{"compound": "Nb2CS2", "system": "two-dimensional (2D) nanosheet, uniaxial strain of +3% parallel to the shortest primitive vector, no Poisson relaxation", "method": "LDA", "work function [eV]": 5.80}
{"compound": "Fe3Ga3N4Cl4", "space_group": "No. 44", "system": "(001)-plane biaxial strain: +0.8%", "method": "PBEsol", "density of states within about 0.4 eV of the Fermi level [states/eV per atom]": 0.475, "spin polarisation near the Fermi level [%]": -20.46, "largest spin moment on one atom [μB]": 3.362, "energy relative to the unstrained cell [meV/atom]": 0.793, "mean in-plane stress, positive in tension [GPa]": 1.167}